Calculated properties

formula; symmetry; case; method; remark; result
gaseous VCl3(NHtBu); -; name: (tert-butylamido)trichlorovanadium; G0W0@ωB97X-D3(BJ)//ωB97X-D3(BJ); not checked against measurements; "binding energy of occupied level 1 (counted from the highest, with levels of like energy grouped) 9.2 eV; binding energy of occupied level 2 (counted from the highest, with levels of like energy grouped) 10.1 eV; binding energy of occupied level 3 (counted from the highest, with levels of like energy grouped) 11.2 eV; binding energy of occupied level 4 (counted from the highest, with levels of like energy grouped) 11.6 eV; binding energy of occupied level 5 (counted from the highest, with levels of like energy grouped) 12.0 eV; binding energy of occupied level 6 (counted from the highest, with levels of like energy grouped) 12.1 eV"
initially adsorbate-free Si(111)-(2×2) with adatoms and rest atoms, bearing 5.9 adsorbed HBr per nm²; -; removal of one surface atom as SiHBr2(g), 1.53 nm² cell; RPBE//r2SCAN+rVV10; "not checked against measurements; a rebuilt layer, which a real surface needn't reach; an upper bound"; removal energy (at the easiest site found, with any ligands taken from the surface) 1.92 eV
S at the coincidence interface of Cu(111) with two sheets of 2H-MoS2; -; substituting on the most open Cu site, one solute atom per 1.04 nm², matched at 19:12 surface cells, rotated by 6.6°, MoS2 strained by -0.2% and -0.2%; r2SCAN+rVV10; "not checked against measurements; an idealized interface, with no sites tried inside the MoS2"; segregation energy from a substitutional site in bulk Cu (negative if bound) -1.03 eV
beta-Ga2O3; C2/m; Au on the Ga site (Au_Ga), on the Ga site with 6 O neighbours at a mean 2.00 Å, net spin 1 μB at charge +1 and 0 μB at charge 0; DD-r2SCAN; -; "transition level above valence band (+1/0) 2.59 eV; transition level below conduction band (+1/0) 2.95 eV"
a-SiOC with 9% C and no H, with a single Ni interstitial; -; mean over cells' lowest sites; PBEsol on r2SCAN geometries; "not checked against measurements; the glass is a bond-switching model"; "transition level above valence band (+2/+1) 0.34 eV; transition level above valence band (+1/0) 1.53 eV; transition level above valence band (0/-1) 3.74 eV"
the reaction Si3H8* → SiH3SiH2SiH2* + H* on Co/Si-terminated CoSi(100) precovered with 3.4 CH2CHCH2 per nm²; -; 1.17 nm² cell; r2SCAN+rVV10//rev-vdW-DF2; "not checked against measurements; the layer rearranges into a higher form than its reference, and a lower one may exist; it may split as it lands; the slab's lower magnetic state isn't used"; reaction energy (each species adsorbed separately) -0.07 eV
clean α-Al2O3(0001) surface; -; reaction Al* + 3 HCl(g) + N2H4(g) → Al vacancy holding 3 H + AlCl3(N2H4)(g) at a top Al atom (originally bonded to 3 O), 1.37 nm² cell; HSE06-D3(BJ)//r2SCAN+rVV10; not checked against measurements; overall reaction energy per atom removed -2.95 eV
decomposition of TaI2* to TaI* + I* over aluminum-terminated Al3Ta(110) with preadsorbed carbon (9.3 atoms/nm²); -; 1.4 nm² cell; harmonic transition-state theory on rev-vdW-DF2; "this method missed its lab check on clean surfaces' barriers; the surface itself rearranges; the layer rearranges into a lower form than its reference; a pose with a barely broken bond is lower; an adsorbed state may be short-lived; the layer has a lower arrangement that the search missed; counts from the reactant's rearranged layer; the top may be too high, as its layer is in a higher form than the reactant's; the search may have missed a lower arrangement of the layer; may include a further rebuilding of the surface"; "log10 of the forward rate constant in s⁻¹ (200 °C) 5.6; log10 of the forward rate constant in s⁻¹ (300 °C) 6.8; log10 of the forward rate constant in s⁻¹ (400 °C) 7.6"
amorphous indium gallium zinc oxide with an atomic ratio of In:Ga:Zn = 1:1:2; -; "Ga atom (bonded to 4 O; 2.99 Å from the defect) at interstitial H (charge -1; as H on metal; nearest metals Zn at 1.6 Å, Zn at 1.9 Å, Ga at 2.5 Å, Zn at 2.6 Å and Ga at 3.0 Å)"; r2SCAN meta-GGA; "not checked against measurements; a learned potential made the glass; usually not the lowest form at this charge; without the cell's charged background, about 0.2 eV higher per unit of positive charge; with the core hole its sign may differ"; "initial-state Ga 1s binding-energy shift (relative to its element's mean in the defect-free film) -0.20 eV; initial-state Ga 1s binding-energy shift (relative to the same atom without the defect) -0.03 eV"
4H-SiC; P63mc; F on C's site next to a vacancy of C, on the quasi-cubic site of C and the quasi-cubic site of C, net spin 0 μB at charge +3 and 1 μB at charge +2, in a metastable form at charge +3; HISS; such values missed their lab check; "relaxation energy (charge +3, from the geometry of charge +2) 0.62 eV; Huang Rhys factor (charge +3, from the geometry of charge +2) 13; effective phonon energy (charge +3, along the +3/+2 configuration coordinate) 42 meV; relaxation energy (charge +2, from the geometry of charge +3) 0.64 eV; Huang Rhys factor (charge +2, from the geometry of charge +3) 13; effective phonon energy (charge +2, along the +3/+2 configuration coordinate) 45 meV"
hydroxylated anatase TiO2(001) with 4.7 terminal OH/nm²; -; reaction OH* + EtOH → OEt* + H2O (surface group's replacement), 1.28 nm² cell; transition-state theory on HSE06-D3(BJ)//r2SCAN+rVV10; "not checked against measurements; the products lie above the transition state"; "log10 of the rate constant of crossing the barrier in s⁻¹ (from the adsorbed state, 300 °C) 8.5; log10 of the rate constant of crossing the barrier in s⁻¹ (from the adsorbed state, 400 °C) 9.1"
dissociation of adsorbed Co(CH2CHCH2)(CO)3 into adsorbed Co(CH2CHCH2)(CO)2 and CO on Si-terminated CoSi2(111) with 8.1 preadsorbed H atoms per nm²; -; 1.49 nm² cell; rev-vdW-DF2; "this method missed its lab check on clean surfaces' barriers; the layer has a lower arrangement that the search missed; it binds differently on the clean surface"; energy of the transition state less that on the clean surface, both relative to the gas -0.78 eV